Simulation summary

Formula & Case & Functional & Electron affinity (EA) [eV] \\
\hline
tungsten disulfide (WS2) & neutral sulfur-on-tungsten antisite defect (SW) in a sheet, 36 atoms per supercell & hybrid DFT (HSE06) & 4.72 \\